a Bi2MnCrO6(110) slab (P1) (O-terminated, with O, O and 2 Bi beneath, from the bulk band edges) was studied in hybrid DFT (HSE06), where its EA equals 3.1 eV.
Pr on Ca's site in orthorhombic Ca2Si (Pnma) (site 4c at 0.15 0.25 0.58) was studied in hybrid DFT (HSE06) (remark: further charges may be stable; 4f levels left out), where its charge-state transition level (+1/0) referenced to the VBM equals 0.71 eV and its charge-state transition level (+1/0) under the CBM equals 0.00 eV.
Within r2SCAN with HSE06 band edges, Hf-site Eu in cotunnite HfO2 (Pnma) is found to have a charge-state transition level (0/-1) referenced to the VBM of 0.94 eV, a charge-state transition level (0/-1) under the CBM of 4.04 eV, a charge-state transition level (-1/-2) referenced to the VBM of 3.89 eV and a charge-state transition level (-1/-2) under the CBM of 1.09 eV.
a C18H12F4MnN2O6(10-1) slab (P-1) (H-terminated, with CN (out of CNF), CH (out of CH2O2F), CH, C, C (out of CH) and 2 H beneath and, on the other side, terminated by H (out of CH), with HO2F (out of CH2O2F), F (out of CNF), C and 2 C beneath) was studied in r2SCAN+rVV10, where its surface energy γ̄ (mean of top and bottom surfaces) equals 0.25 J/m2 and its average tensile surface stress (τ11 + τ22)/2 equals 0.1 N/m.
Within r2SCAN+rVV10 with HSE06 band edges, Te-site N in HgCd2Te2Se (Cmc21) (in the growth regime where the defect forms most readily) is found to have a formation energy E_f of the defect with charge 0 for a Fermi level at the top of the valence band of 4.24 eV and a formation energy E_f of the defect with charge -1 for a Fermi level at the top of the valence band of 4.27 eV.
Ca-site Ho in petedunnite (CaZnSi2O6) (in the growth regime where the defect forms most readily) was studied in r2SCAN with HSE06 band edges (remark: further charges may be stable), where its defect formation energy E^f for a mid-gap Fermi level equals 0.23 eV.
Within r2SCAN with HSE06 band edges, Be-site Li in HgBeSe2 (Pna21) (remark: further charges may be stable) is found to have an unpaired electron count at charge 0 of 1 and an unpaired electron count at charge -1 of 0.00.
Bi-site Pb in RbBiCr4O14 (P21/c) was studied in hybrid DFT (HSE06), where its charge-state transition level (+1/-1) referenced to the VBM equals 1.24 eV and its charge-state transition level (+1/-1) under the CBM equals 2.19 eV.
Within DFT (r2SCAN), the (110) surface of Pd3In (Pm-3m) (ending in half a plane of Pd over PdIn) is found to have an outward displacement of the outermost Pd atoms relative to the slab centre of -0.21 Å.
a Ba2Cu2O5(100) slab (Pna21) (terminated by O (out of BaO), with Cu, Ba (out of BaO) and O beneath, from the bulk band edges) was studied in hybrid DFT (HSE06), where its EA equals 3.0 eV.
a rocksalt EuS(100) slab (Fm-3m) (EuS-terminated, with EuS beneath) was studied in r2SCAN+rVV10, where its outward displacement of the outermost Eu atoms relative to the slab centre equals -0.07 Å and its outward displacement of the outermost S atoms relative to the slab centre equals 0.02 Å.
a TaVO5(101) slab (Pnma) (O-terminated, with 2 O and V beneath) was studied in DFT (r2SCAN), where its offset of occupied surface levels above the VB edge equals 2.11 eV and its tensile surface stress τ averaged over in-plane directions equals 0.7 N/m.
Sr-site Li in BaSr2O3 (P-3m1) was studied in r2SCAN with HSE06 band edges (remark: further charges may be stable), where its unpaired electron count at charge +1 equals 0.00, its unpaired electron count at charge 0 equals 1 and its unpaired electron count at charge -1 equals 0.00.
Within DFT (r2SCAN), Au migration by the interstitial mechanism in AlN (P63mc) (wurtzite, charge +1) is found to have a ΔEm for migration in the (0 0 1) plane of 1.15 eV and a 3D migration energy Em (upper bound) of 1.41 eV.
Within RPA+ on HSE06's orbitals, interstitial Ar (Ar_i) diffusion in ZnSe (q=0) (remark: this method missed its lab check) is found to have a three-dimensional diffusion barrier of 0.59 eV.
Within r2SCAN+rVV10, a BiScSe3(10-2) slab (P21/m) (Se-terminated, with BiSe, Sc and Se beneath) is found to have a specific surface energy of 0.5 J/m2.
Within DFT (r2SCAN), a MgCo2B2(101) slab (I4/mmm) (terminated by a half-occupied layer of Mg, with Co beneath) is found to have an outward displacement of the outermost Mg atoms relative to the slab centre of -0.13 Å.
a CuZn(OH)3Cl(10-1) slab (P21/m) (Zn-terminated, with Cl beneath) was studied in r2SCAN+rVV10, where its specific surface energy equals 0.6 J/m2.
an AgCuZnGeTe4(001) slab (I-4) (AgCu-terminated, with 2 Te beneath and, on the other side, terminated by 2 Te, with ZnGe beneath) was studied in r2SCAN+rVV10, where its surface energy γ̄ (mean of top and bottom surfaces) equals 0.60 J/m2 and its average tensile surface stress (τ11 + τ22)/2 equals 0.2 N/m.
Within DD-RSH-CAM, a Lu-on-Ca antisite in CaLu2O4 (Pnma) is found to have a charge-state transition level (+1/0) referenced to the VBM of 6.07 eV, a charge-state transition level (+1/0) under the CBM of 0.79 eV, a charge-state transition level (0/-1) referenced to the VBM of 6.30 eV and a charge-state transition level (0/-1) under the CBM of 0.55 eV.
a Hg2ZnS3(010) slab (Cmc21) (S-terminated, with Hg2ZnS2 beneath) was studied in DFT (r2SCAN), where its calculated surface gap equals 0.64 eV.
Within hybrid DFT (HSE06), a CuSi2P3(010) slab (Cc) (CuSiP2-terminated, with Si2P2 beneath, from the bulk band edges) is found to have an EA of 4.2 eV.
Within DFT (r2SCAN), the complex formed by Ga-site Fe and Ga-site Li in β-Ga2O3 (C2/m) is found to have a binding energy for Fe_Ga^{+1} + Li_Ga^{+1} ⇌ (Fe_Ga-Li_Ga)^{+2} (energy cost of separating the pair) of 0.62 eV, a binding energy for Fe_Ga^{0} + Li_Ga^{+1} ⇌ (Fe_Ga-Li_Ga)^{+1} (energy cost of separating the pair) of 1.27 eV, a binding energy for Fe_Ga^{0} + Li_Ga^{0} ⇌ (Fe_Ga-Li_Ga)^{0} (energy cost of separating the pair) of 1.23 eV, a binding energy for Fe_Ga^{0} + Li_Ga^{-1} ⇌ (Fe_Ga-Li_Ga)^{-1} (energy cost of separating the pair) of 0.85 eV and a binding energy for Fe_Ga^{0} + Li_Ga^{-2} ⇌ (Fe_Ga-Li_Ga)^{-2} (energy cost of separating the pair) of 0.11 eV.
Within DFT (r2SCAN), the complex formed by Y-site Si and a H interstitial defect in cubic Y2O3 is found to have a metastable charge-state transition level (+2/+1) referenced to the VBM of 3.82 eV, a metastable charge-state transition level (+1/0) referenced to the VBM of 1.71 eV and a metastable charge-state transition level (0/-1) referenced to the VBM of 4.41 eV.
A vacancy of Ge next to a vacancy of O in rutile GeO2 (P42/mnm) was studied in PBE0 (remark: the host may rearrange around v_Ge–v_O(+1); v_Ge–v_O can rearrange into a lower defect), where its charge-state transition level (+1/-1) referenced to the VBM equals 1.68 eV.
Within DFT (r2SCAN), a Hf5NiSn3(0001) slab (P63/mcm) (terminated by a half-occupied layer of Hf2Ni, with Hf3Sn3 beneath) is found to have an outward displacement of the outermost Hf atoms relative to the slab centre of -0.19 Å and an outward displacement of the outermost Ni atoms relative to the slab centre of -0.04 Å.
Sr on K's site in cubic K3Sb (Fm-3m) (site 8c at 0.25 0.25 0.25) was studied in DD-RSH-CAM, where its charge-state transition level (+1/0) referenced to the VBM equals 1.82 eV and its charge-state transition level (+1/0) under the CBM equals 0.01 eV.
F-site S in burpalite (Na2CaZrSi2O7F2) (reduced coordinates (0.37, 0.13, 0.99), position 4e) was studied in hybrid DFT (HSE06) (remark: further charges may be stable), where its charge-state transition level (+3/+1) referenced to the VBM equals 1.61 eV, its charge-state transition level (+3/+1) under the CBM equals 5.13 eV, its charge-state transition level (+1/0) referenced to the VBM equals 2.49 eV, its charge-state transition level (+1/0) under the CBM equals 4.25 eV, its charge-state transition level (0/-1) referenced to the VBM equals 3.00 eV and its charge-state transition level (0/-1) under the CBM equals 3.74 eV.
Within hybrid DFT (HSE06), La2SiAt2 (P-3m1) is found to have a calculated band gap energy Eg of the free-standing monolayer of 0.64 eV.
a La5Cu4AuAl15(101) slab (I4mm) (Al-terminated, with Al, Cu, Al, La, Al, Al, Cu, Al, La, Al, Al and Au beneath) was studied in DFT (r2SCAN), where its work function equals 4.1 eV.
Within hybrid DFT (HSE06), the (010) surface of Cu2CdSnSeS3 (Cm) (ending in half a plane of CuS over CdSnSeS, from the bulk band edges) is found to have an IP of 6.2 eV.
Within r2SCAN with HSE06 band edges, a Si vacancy defect in Zn2GeSiN4 (I-4) (remark: further charges may be stable) is found to have an unpaired electron count at charge -3 of 1 and an unpaired electron count at charge -4 of 0.00.